DFT results

Crystal & Symmetry & System & Functional & Remark & Result \\
\hline
tetragonal AgCuIn2Se4 & I-42m, #121 & conduction electrons & r2SCAN+SOC & The undoped crystal's own electrons and holes change the coefficient by 10 μV/K or more up to 10¹⁸ per cm³ at 300 K, up to 10¹⁹ at 600 K and up to 10¹⁹ at 900 K, and the second set's often at heavier doping and lower temperature too. Those values hang on the gap, and on giving electrons and holes the same relaxation time. r2SCAN usually makes a gap too narrow. HSE06 gives these bands a gap of 0.59 eV & S (900 K, doping 1e+18 cm⁻³) -59 μV/K; S (900 K, doping 1e+19 cm⁻³) -82 μV/K \\
rhombohedral NaBa3TaO6 & R-3c, #167 & conduction electrons & r2SCAN+SOC & - & S (900 K, doping 1e+18 cm⁻³) -718 μV/K; S (900 K, doping 1e+19 cm⁻³) -520 μV/K; S (900 K, doping 1e+20 cm⁻³) -322 μV/K; S (900 K, doping 1e+21 cm⁻³) -125 μV/K \\